r²SCAN gives Co6Ti4ScLu in I4/mmm, #139 (at a pressure of 5 GPa) a lattice constant a of 4.254 Å, a unit cell dimension c of 18.41 Å, a mass density of 7.625 g/cc, an average nearest-neighbor distance of 2.566 Å, a shortest Co–X distance (X in the first shell) of 2.506 Å and a maximum first-shell Co–neighbour separation r_max of 3.008 Å.
GGA-PBEsol predicts that Al7As2Sb5 in R3m, #160 has a calculated min. direct gap of 0.357 eV.
LAK predicts that Rh2FeHf3 in P4/mmm, #123 has an electronic DOS in a window of about ±0.2 eV centered on the Fermi energy of 0.600 states/eV per atom, a spin polarization around the Fermi energy of 21.31 % and a largest single-site spin moment (m_max) of 1.832 μB.
r²SCAN+SOC predicts that SnIn5 in Cmmm, #65 has a calculated E_gap of 0.00 eV.
LDA predicts that PbB2Se2S2 in C2, #5 has an energy of mixing ΔE_mix (reference states: PbB2Se4 and PbB2S4, both in space group I422) of 4.448 meV atom⁻¹.
HSE gives Mg4CsPAs2 in P4/mmm, #123 (-1% equibiaxial strain in (100)) a cell volume per atom of 26.0 Å³/atom.
HSE predicts that LaPd2Pt2Ag in Imm2 has an electronic DOS in a window of about ±0.2 eV centered on the Fermi energy of 0.595 states/eV per atom.
In experiments on ZnCu2SiS4 (wurtz-stannite, Pmn21) at ambient pressure, the smallest direct gap is 3.48 eV (single crystal, E parallel to c, extrapolated to 0 K, piezoreflectance). DSH gives wurtz-stannite ZnCu2SiS4 (at a pressure of 5 GPa) a calculated min. direct gap of 3.450 eV.
LDA predicts that CsCl-type AgSc has an electronic DOS in a window of about ±0.4 eV centered on the Fermi energy of 1.022 states/eV per atom.
r²SCAN predicts that PdYLiGe in F-43m, #216 has an effective mass of electrons of 0.37 m0.
PBEsol+D3(BJ) predicts that InCd2KSe4 in I-42m, #121 (remark: doubtful: it includes the strain energy of another functional's geometry) has a formation energy of -0.57 eV/atom.
rVV10 gives NbS2IBr in P-1, #2 (with the lattice vectors of NbSe2IBr) a lowest optical phonon frequency at Γ (imaginary shown as negative) of 54.91 1/cm.
HISS+SOC predicts that Al3PSb2 in P3m1, #156 (with the lattice vectors of Ga3PSb2) has a calculated min. direct gap of 1.194 eV.
HSE gives Mn3Ir3CrV in P-6m2, #187 an electronic DOS in a window of about ±0.2 eV centered on the Fermi energy of 0.957 states/eV per atom.
GGA-PBEsol gives Y2BaSe3 in P-3m1, #164 a mass density of 5.846 g/cc, an average nearest-neighbor distance of 2.922 Å, a lattice constant a of 4.145 Å, a unit cell dimension c of 10.54 Å and a mean distance between the yttrium site and the 6 closest atoms of 2.870 Å.
GGA-PBEsol gives Be3CdTe4 in R3m, #160 (remark: without LO-TO splitting) a top zone-centre optical mode of 498 1/cm.
HSE predicts that LiNa2Sb in Fm-3m, #225 has a lattice constant a of 7.308 Å, a mass density of 2.973 g/cc, an average nearest-neighbor distance of 3.164 Å, a mean bond length at the Li site for 8-fold coordination of 3.164 Å and a mean bond length at the Na site for 8-fold coordination of 3.164 Å.
BEEF-vdW predicts that ordered Hf0.5Zr0.5Cl2 in Pm, #6 has a cell volume per atom of 22.5 Å³/atom.
vdW-DF-cx predicts that Al2Ni2Co4NbTi3 in Cm, #8 has an electronic DOS in a window of about ±0.4 eV centered on the Fermi energy of 0.858 states/eV per atom.
GGA-PBEsol gives ordered ZnS0.25Se0.75 in I-42m, #121 (uniaxial [001] strain of +2%, laterally clamped) (remark: without LO-TO splitting) a top zone-centre optical mode of 288 1/cm.
r²SCAN predicts that SrKP in F-43m, #216 has a cell volume per atom of 33.9 Å³/atom.
r²SCAN predicts that Li2GaO2F in P-3m1 has a mass density of 4.346 g/cc, an average nearest-neighbor distance of 2.006 Å, a lattice constant a of 2.898 Å, a unit cell dimension c of 7.070 Å and a mean distance between the gallium site and the 6 closest atoms of 1.995 Å.
HLE17 predicts that Co4Fe3Ge in P4/mmm, #123 (at a pressure of 2 GPa) has an electronic DOS in a window of about ±0.2 eV centered on the Fermi energy of 0.500 states/eV per atom, a spin polarization around the Fermi energy of -46.22 % and a largest single-site spin moment (m_max) of 2.992 μB.
vdW-DF-C09 gives AuLa2LiO2Se2 in P-4m2, #115 a calculated E_gap of 1.37 eV.